Calculated properties

Task: estimate the r2SCAN+rVV10//rev-vdW-DF2 result for BH(ads) on Ir(100) (slab cell with a surface area of 1.19 nm²) (remark: at best metastable in rev-vdW-DF2).
Answer: mean formation energy per adsorbate at 23.5 per nm², against BH3(g) and H2(g) -1.69 eV

Task: estimate the r2SCAN+rVV10//rev-vdW-DF2 result for CN/η2-CuAl(001) (Al/Cu-terminated, b < c < a setting) (slab cell with a surface area of 1.23 nm²) (remark: not checked against measurements; lies above a mixture of thinner and denser layers in rev-vdW-DF2).
Answer: adsorbate formation energy, averaged over all adsorbates at 4.9/nm², with respect to CH4(g), NH3(g) and H2(g) 2.49 eV

Task: estimate the RPBE//rev-vdW-DF2 result for Ti5Si3(0001) slab with Si/Ti termination and a SiCl adsorbate layer (slab cell with a surface area of 1.44 nm²) (remark: not checked against measurements; at best metastable in rev-vdW-DF2; lies above a mixture of thinner and denser layers in rev-vdW-DF2).
Answer: adsorbate formation energy, averaged over all adsorbates at 4.2/nm², with respect to SiH4(g), HCl(g) and H2(g) -0.88 eV

Q: What does rev-vdW-DF2 give for an adlayer of HfCp on Hf/N-terminated HfN(100) (1.54 nm² cell) (remark: not checked against measurements)?
A: The average formation energy per adsorbate at a coverage of 0.6 nm⁻², relative to bulk Hf and gas-phase CH4 and H2 is 5.21 eV, the average formation energy per adsorbate at a coverage of 2.6 nm⁻², relative to bulk Hf and gas-phase CH4 and H2 is 3.94 eV, the average formation energy per adsorbate at a coverage of 3.9 nm⁻², relative to bulk Hf and gas-phase CH4 and H2 is 4.18 eV, the average formation energy per adsorbate at a coverage of 4.5 nm⁻², relative to bulk Hf and gas-phase CH4 and H2 is 4.39 eV and the average formation energy per adsorbate at a coverage of 5.2 nm⁻², relative to bulk Hf and gas-phase CH4 and H2 is 4.73 eV.

Task: estimate the rev-vdW-DF2 result for an adsorbed Al(CH3) layer on ZrAl3(110) (D0₂₃ structure, Al-terminated) (slab cell with a surface area of 1.47 nm²) (remark: not checked against measurements).
Answer: average formation energy per adsorbate at a coverage of 0.7 nm⁻², relative to bulk Al and gas-phase CH4 and H2 0.15 eV, average formation energy per adsorbate at a coverage of 4.1 nm⁻², relative to bulk Al and gas-phase CH4 and H2 0.10 eV, average formation energy per adsorbate at a coverage of 5.4 nm⁻², relative to bulk Al and gas-phase CH4 and H2 0.09 eV, average formation energy per adsorbate at a coverage of 8.2 nm⁻², relative to bulk Al and gas-phase CH4 and H2 0.20 eV, average formation energy per adsorbate at a coverage of 9.5 nm⁻², relative to bulk Al and gas-phase CH4 and H2 0.33 eV and average formation energy per adsorbate at a coverage of 10.2 nm⁻², relative to bulk Al and gas-phase CH4 and H2 0.41 eV

Task: estimate the r2SCAN+rVV10//rev-vdW-DF2 result for an Al/Cu-terminated θ-CuAl2(101) slab with adsorbed CN (slab cell with a surface area of 1.41 nm²) (remark: not checked against measurements; the surface itself rearranges; at best metastable in rev-vdW-DF2; may be far too high, as forms that rebuild the surface were set aside).
Answer: adsorbate formation energy, averaged over all adsorbates at 7.8/nm², with respect to CH4(g), NH3(g) and H2(g) 2.69 eV and adsorbate formation energy, averaged over all adsorbates at 8.5/nm², with respect to CH4(g), NH3(g) and H2(g) 2.78 eV

Task: estimate the r2SCAN+rVV10//rev-vdW-DF2 result for layer of P adatoms on the Al-terminated (100) surface of NiAl (slab cell with a surface area of 1.0 nm²) (remark: not checked against measurements).
Answer: mean formation energy per adsorbate at 1.0 per nm², against PH3(g) and H2(g) -2.14 eV, mean formation energy per adsorbate at 4.0 per nm², against PH3(g) and H2(g) -1.84 eV, mean formation energy per adsorbate at 6.0 per nm², against PH3(g) and H2(g) -1.45 eV, mean formation energy per adsorbate at 10.0 per nm², against PH3(g) and H2(g) -0.91 eV, mean formation energy per adsorbate at 12.1 per nm², against PH3(g) and H2(g) -0.78 eV and mean formation energy per adsorbate at 13.1 per nm², against PH3(g) and H2(g) -0.69 eV

Task: estimate the r2SCAN+rVV10//rev-vdW-DF2 result for acetylacetonate adsorbates on platinum (111) (1.69 nm² cell, acac: acetylacetonate) (remark: not checked against measurements).
Answer: adsorbate formation energy, averaged over all adsorbates at 0.6/nm², with respect to CH4(g), H2O(g) and H2(g) 5.12 eV, adsorbate formation energy, averaged over all adsorbates at 1.2/nm², with respect to CH4(g), H2O(g) and H2(g) 5.15 eV, adsorbate formation energy, averaged over all adsorbates at 1.8/nm², with respect to CH4(g), H2O(g) and H2(g) 5.14 eV, adsorbate formation energy, averaged over all adsorbates at 2.4/nm², with respect to CH4(g), H2O(g) and H2(g) 5.18 eV, adsorbate formation energy, averaged over all adsorbates at 3.0/nm², with respect to CH4(g), H2O(g) and H2(g) 5.30 eV and adsorbate formation energy, averaged over all adsorbates at 3.5/nm², with respect to CH4(g), H2O(g) and H2(g) 5.61 eV